Within Boltzmann equation in r2SCAN, Mg2MoO4 [Fd-3m, No. 227] (temperature: 300) (remark: without scattering by spins) is found to have an orientationally averaged κ_lat at room temperature from r2SCAN of 12.8 W/(m K), a minimum principal component of κph(300 K) from the BTE at the r²SCAN level of 12.78 W/(m K) and a ratio of κL in the most conductive direction to that in the least conductive at room temperature (Boltzmann transport, r²SCAN) of 1.00.
V9CON7 [P-6m2, No. 187] (spin-orbit: if heavy) was studied in phonons alone in r2SCAN, at 300 K, where its phonon contribution to the electrical resistivity at room temperature equals 22.37 μΩ cm and its r2SCAN electron mean free path at room temperature, including any spin-orbit correction equals 35.8 nm.
Within phonons at Γ and the response to a field (r2SCAN+rVV10), Cu2Ga2Te3Se [C2, No. 5] is found to have a relative permittivity εr (static, AMSET input) of 13.1 and an effective polar optical phonon energy of 26 meV.
Within r²SCAN, Zn2Mn2GeO8 [C2/m, No. 12] (temperature: 300) is found to have a four-phonon scattering rate of heat-carrying phonons normalized to their total rate at room temperature (Boltzmann equation, r2SCAN functional) of 6.4 % and a thermal-conductivity-weighted median phonon mean free path at room temperature from r2SCAN BTE calculations of 84.0 nm.